Computed values

compound & space group & case & method & result \\
\hline
Ni5AuIn9 & P31m & - & DFT (PBEsol) & elastic constant C$_{33}$ 211.8 GPa; elastic constant C$_{44}$ 52.27 GPa; Poisson's ratio (Voigt–Reuss–Hill average) 0.304; polycrystalline longitudinal elastic wave velocity v$_l$ 4.292 km s⁻¹; shear sound speed (polycrystalline) 2.278 km s⁻¹; Debye temperature from elastic constants 289.0 K \\
Sn1 Zr2 & P4/nmm & on the lattice of Zr2Ge & DFT (r2SCAN) & elastic constant C$_{33}$ 333.9 GPa; elastic constant C$_{44}$ 53.26 GPa; Poisson's ratio (Voigt–Reuss–Hill average) 0.384 \\
Li7 Pt2 & P$\bar{3}$1m & - & DFT (PBEsol) & elastic constant C$_{33}$ 75.53 GPa; elastic constant C$_{44}$ 5.96 GPa; Poisson's ratio (Voigt–Reuss–Hill average) 0.407; polycrystalline longitudinal elastic wave velocity v$_l$ 3.017 km s⁻¹; shear sound speed (polycrystalline) 1.194 km s⁻¹; Debye temperature from elastic constants 163.0 K \\
Ag2 B1 Rh4 Sc2 & I4/mmm & - & DFT (PBEsol) & elastic constant C$_{33}$ 264.7 GPa; elastic constant C$_{44}$ 61.55 GPa; Poisson's ratio (Voigt–Reuss–Hill average) 0.329; polycrystalline longitudinal elastic wave velocity v$_l$ 5.421 km s⁻¹; shear sound speed (polycrystalline) 2.739 km s⁻¹; Debye temperature from elastic constants 374.5 K \\
P1 Si1 Ti1 & P4/nmm & - & DFT (PBEsol) & elastic constant C$_{33}$ 301.6 GPa; elastic constant C$_{44}$ 65.03 GPa; Poisson's ratio (Voigt–Reuss–Hill average) 0.232; polycrystalline longitudinal elastic wave velocity v$_l$ 8.246 km s⁻¹; shear sound speed (polycrystalline) 4.872 km s⁻¹; Debye temperature from elastic constants 660.9 K \\
Hf1 Mg1 O6 Sc2 & R3 & - & DFT (r2SCAN) & elastic constant C$_{33}$ 259.7 GPa; elastic constant C$_{44}$ 86.16 GPa; Poisson's ratio (Voigt–Reuss–Hill average) 0.290; polycrystalline longitudinal elastic wave velocity v$_l$ 7.230 km s⁻¹; shear sound speed (polycrystalline) 3.929 km s⁻¹; Debye temperature from elastic constants 577.1 K \\
Ga2 Pd1 Pt3 Y2 & P3m1 & - & DFT (r2SCAN) & elastic constant C$_{33}$ 184.9 GPa; elastic constant C$_{44}$ 49.08 GPa; Poisson's ratio (Voigt–Reuss–Hill average) 0.349; polycrystalline longitudinal elastic wave velocity v$_l$ 4.158 km s⁻¹; shear sound speed (polycrystalline) 2.005 km s⁻¹; Debye temperature from elastic constants 253.0 K \\
Ba2 Ge1 Te3 & P$\bar{3}$m1 & on the lattice of Ba2SnTe3 & DFT (r2SCAN) & elastic constant C$_{33}$ 48.08 GPa; elastic constant C$_{44}$ 24.71 GPa; Poisson's ratio (Voigt–Reuss–Hill average) 0.232; polycrystalline longitudinal elastic wave velocity v$_l$ 3.218 km s⁻¹; shear sound speed (polycrystalline) 1.902 km s⁻¹; Debye temperature from elastic constants 183.1 K \\